Computed values

Formula & Symmetry & Functional & Result \\
\hline
ScTi4Ir5 & P4/mmm, #123 & r2SCAN meta-GGA & stiffness matrix element C11 386 GPa; stiffness matrix element C12 121 GPa; stiffness matrix element C13 162 GPa; stiffness matrix element C33 334 GPa; stiffness matrix element C44 83.1 GPa; stiffness matrix element C66 73.5 GPa \\
NaCdAsO4 & Pnma, #62 & r2SCAN meta-GGA & stiffness matrix element C44 31.2 GPa; stiffness matrix element C55 40.6 GPa; stiffness matrix element C66 31.8 GPa \\
Ni2PtTe6 & C2/m, #12 & r2SCAN+rVV10 & stiffness matrix element C44 54.9 GPa; stiffness matrix element C55 37.3 GPa; stiffness matrix element C66 19.4 GPa; stiffness matrix element C15 22.6 GPa; stiffness matrix element C25 3.2 GPa; stiffness matrix element C35 25.7 GPa \\
Ni2RhPd & P4/mmm & r2SCAN meta-GGA & stiffness matrix element C11 353 GPa; stiffness matrix element C12 113 GPa; stiffness matrix element C13 174 GPa; stiffness matrix element C33 283 GPa; stiffness matrix element C44 126 GPa; stiffness matrix element C66 69.5 GPa \\
Sc5IrCu4 & P4/mmm, #123 & r2SCAN meta-GGA & stiffness matrix element C11 162 GPa; stiffness matrix element C12 85.2 GPa; stiffness matrix element C13 78.9 GPa; stiffness matrix element C33 161 GPa; stiffness matrix element C44 56.0 GPa; stiffness matrix element C66 54.6 GPa \\
BiSe2 & C2/m & r2SCAN+rVV10 & stiffness matrix element C44 35.3 GPa; stiffness matrix element C55 6.8 GPa; stiffness matrix element C66 10.6 GPa; stiffness matrix element C15 2.2 GPa; stiffness matrix element C25 -6.3 GPa; stiffness matrix element C35 -6.1 GPa \\
C12H13N3O4 & Cc & r2SCAN+rVV10 & stiffness matrix element C46 -1.3 GPa \\
Nb6VMo5 & Immm, #71 & r2SCAN meta-GGA & stiffness matrix element C11 294 GPa; stiffness matrix element C12 133 GPa; stiffness matrix element C13 190 GPa; stiffness matrix element C22 364 GPa; stiffness matrix element C23 128 GPa; stiffness matrix element C33 296 GPa \\